4H-carborundum, complex formed by substitutional vanadium on the Si site and a F interstitial defect, 4H polytype, charge -2, spin 1, on the hexagonal site of Si, about Cs symmetry, nucleus: V with 1 F at 1.92 Å and 4 C at 2.03 to 2.09 Å, part of the defect and with the most spin
functional: PBEsol on HSE06 geometries
site spin magnetisation (Voronoi-cell integration): 1.653 electrons

monoclinic HfO2 (space group P21/c), Al on Hf's site next to Y on Hf's site, charge -1, spin 1/2, about C1 symmetry, nucleus: Hf with 7 O at 2.07 to 2.21 Å, 3.17 Å from the atom with the most spin
functional: DD-PBE0 on HSE06 geometries
remark: this charge is never the stable one
site spin magnetisation (Voronoi-cell integration): -0.005 electrons

hexagonal lanthanum sesquioxide, complex formed by substitutional Ge on the La site and a native O interstitial (Ge_La–O_i), charge +2, spin 1/2, about C1 symmetry, nucleus: La with 7 O at 2.34 to 2.81 Å, 4.78 Å from the atom with the most spin
functional: PBEsol on HSE06 geometries
site spin magnetisation (Voronoi-cell integration): 0.002 electrons